Calculated properties

PBE predicts that a nanosheet of In4TeSeS2 has a cell parameter a of 4.083 Å, a b-axis lattice constant of 7.029 Å and a thickness t measured between outermost atomic centres of 5.651 Å.
PBE+D3(BJ) gives the point defect O(N) in rhombohedral Al2NP (R3m, rhombohedral) (x_O = 6.25%) a cell parameter a of 3.467 Å, a unit cell dimension c of 17.29 Å, a mean dopant-site bond length (CN = 4) of 2.231 Å and a change in average atomic volume of 0.684 %.
PBE predicts that orthorhombic sodium lanthanum nickel oxide (NaLaNi2O4) (Amm2, orthorhombic) has a cell parameter a of 3.752 Å, a b-axis lattice constant of 3.636 Å, a unit cell dimension c of 15.78 Å, a ρ of 5.296 g/cm3, a mean nearest-neighbour (NN) spacing of 1.975 Å and a shortest interatomic distance of 1.838 Å.
PBEsol predicts that the point defect Mn(Cu) in stannite-type CZGSe (1-in-8 replacement) has a cell parameter a of 5.599 Å, a unit cell dimension c of 11.13 Å, a mean dopant-site bond length (CN = 4) of 2.454 Å and a change in average atomic volume of 1.618 %.
PBE predicts that Se substituting for Bi in Zr2Co2BiSb (R3m) (1 in 4) has a cell parameter a of 4.325 Å, a unit cell dimension c of 21.23 Å, a mean dopant-site bond length (CN = 4) of 2.595 Å and a change in average atomic volume of -1.888 %.
PBEsol predicts that the point defect Ga(Ge) (next to 3 Ag and 6 Sc) in hexagonal scandium silver germanide (ScAgGe) (P-62m, hexagonal) (1-in-9 replacement) has a cell parameter a of 6.821 Å, a unit cell dimension c of 3.996 Å, a mean dopant-site bond length (CN = 9) of 2.762 Å and a change in average atomic volume of 0.220 %.
PBEsol predicts that hexagonal titanium molybdenum nitride (TiMoN2) (P63/mmc, hexagonal) has a cell parameter a of 2.831 Å and a unit cell dimension c of 11.07 Å.
PBE predicts that orthorhombic In3AlNP3 (Amm2, orthorhombic) has a cell parameter a of 3.959 Å, a b-axis lattice constant of 7.969 Å and a unit cell dimension c of 11.25 Å.
PBEsol gives triclinic Sb2WO6 (P-1, triclinic) a cell parameter a of 7.427 Å, a b-axis lattice constant of 7.466 Å and a unit cell dimension c of 10.27 Å.
PBE gives the point defect Ge(In) in trigonal indium gallium aluminum phosphide (InGaAlP3) (P3m1, trigonal) (1-in-4 replacement) a cell parameter a of 3.989 Å, a unit cell dimension c of 9.737 Å, a mean dopant-site bond length (CN = 4) of 2.409 Å and a change in average atomic volume of -1.229 %.
r²SCAN+D3(BJ) predicts that orthorhombic Hf2ZrTiN4Br4 (Fmm2, orthorhombic) has a cell parameter a of 7.039 Å, a b-axis lattice constant of 8.099 Å, a unit cell dimension c of 17.18 Å, a ρ of 5.912 g/cm3, a mean nearest-neighbour (NN) spacing of 2.267 Å and a mean layer spacing of 8.590 Å.
PBEsol predicts that the point defect Sb(Mg) in rhombohedral ordered Mg0.5Cd0.5Te (R3m, rhombohedral) (-2% biaxial strain in the (0001) plane (cubic {111}), 1 in 7 substituted) has a cell parameter a of 4.487 Å, a unit cell dimension c of 23.20 Å, a mean dopant-site bond length (CN = 4) of 2.990 Å and a change in average atomic volume of 2.054 %.
PBEsol gives the point defect Mn(Fe) in α-elemental iron (1-in-32 replacement) a cell parameter a of 2.786 Å, a mean dopant-site bond length (CN = 8) of 2.404 Å and a change in average atomic volume of -0.057 %.
PBE gives S substituting for N (site 2 of 4) in Si2GeN4 (P21/m) (6.25% S) a cell parameter a of 8.013 Å, a b-axis lattice constant of 3.045 Å, a unit cell dimension c of 7.875 Å, a mean dopant-site bond length (CN = 3) of 2.235 Å and a change in average atomic volume of 5.396 %.
PBE predicts that the point defect Cd(Na) in hexagonal sodium molybdenum sulfide (NaMo3S3) (P63/m, hexagonal) (1-in-4 replacement) has a cell parameter a of 8.531 Å, a unit cell dimension c of 4.448 Å, a mean dopant-site bond length (CN = 12) of 3.368 Å and a change in average atomic volume of 0.566 %.
PBEsol predicts that triclinic InGa7As7Se (P1, triclinic) (intermediate defect pair) has a cell parameter a of 7.771 Å, a b-axis lattice constant of 8.171 Å, a unit cell dimension c of 12.56 Å and a shortest Se–Se distance of 4.327 Å.